DFT results

Calculations on a (010) slab of double perovskite LiLa2SbO6 (t_film = 8.6 Å) with optPBE-vdW yield an electron affinity of 3.34 eV.

With PBEsol+D3, we obtain for the (010) surface of LiSrAs (Pnma) (6.7 Å film) an electron affinity of 1.74 eV.

With EV93, we obtain for a (11-20) slab of ordered Cd0.8Hg0.2S0.2Te0.8 (R3m, #160) (t_film = 6.8 Å) an electron affinity of 3.43 eV.

Calculations on a two-dimensional (2D) nanosheet of ordered In0.25Ga0.75Se0.75S0.25 with PBEsol yield an electron affinity of 4.04 eV.

Calculations on the (100) surface of CdHg4STe4 (Imm2) (9.0 Å film) with PBEsol yield an electron affinity of 4.30 eV.

Calculations on a (010) slab of ordered InP0.25As0.75 (Cm, #8) (t_film = 6.4 Å) with r2SCAN yield an electron affinity of 4.43 eV.

Calculations on a (100) slab of Pb3CdS4 (Imm2, #44) (t_film = 10.1 Å) with r2SCAN yield an electron affinity of 4.09 eV.

Calculations on the (010) surface of ZnWO4 (P21/c) (11.7 Å film) with r2SCAN yield an electron affinity of 4.92 eV.

Calculations on a (11-20) slab of BaCa2Br6 (P-31m, #162) (t_film = 7.4 Å) with PBEsol yield an electron affinity of 2.38 eV.

Calculations on a (110) slab of Cu2CdSiS2Se2 (Fmm2, #42) (t_film = 8.3 Å) with BEEF-vdW yield an electron affinity of 5.34 eV.

Calculations on a two-dimensional (2D) nanosheet of Sn2S3 with r²SCAN+D3(BJ) yield an electron affinity of 4.58 eV.

With r2SCAN, we obtain for a (11-20) slab of Al2NP (R3m, #160) (t_film = 6.9 Å) an electron affinity of 3.65 eV.

Calculations on a (010) slab of Ga5AlP4As2 (Cm, #8) (t_film = 17.5 Å) with HISS+SOC yield an electron affinity of 4.05 eV.

Calculations on a (010) slab of AcBr2I (Cmcm, #63) (t_film = 12.2 Å) with TASK yield an electron affinity of 2.30 eV.

In the lab, HfO2 (phase not stated) shows an electron affinity of 2.5 eV. With LDA, we obtain for a (101) slab of t-HfO2 (t_film = 14.6 Å) an electron affinity of 2.95 eV.

With MS-B86bl, we obtain for a (11-20) slab of BaZnGe (P63/mmc, #194) (t_film = 8.8 Å) an electron affinity of 2.62 eV.